At the rev-vdW-DF2 level, the elementary step CCHC* → CHC* + C* over Ru(0001) in the presence of 3.9 preadsorbed O* per nm² (periodic surface cell of 1.02 square nanometres) (remark: this method missed its lab check on clean surfaces' barriers; the barrier may be too high, as the path starts above the reactants' lowest state) shows an Ea from the adsorbed reactant of 1.34 eV, an activation energy of the reverse reaction from the separately adsorbed products of 0.86 eV and a difference in gas-referenced transition-state energy between the covered and clean surfaces (covered − clean) of 1.01 eV.
At the optB88-vdW//rev-vdW-DF2 level, the reaction Mo((CH3)3CN)2(N(CH3)2)2* → Mo((CH3)3CN)2(CH3NCH2)(N(CH3)2)* + H* on Mo(111) (remark: the same calculation in rev-vdW-DF2 missed its lab check) shows an Ea from the adsorbed reactant of 0.18 eV and an energy of the activated complex relative to the reactant in the gas phase of -4.51 eV.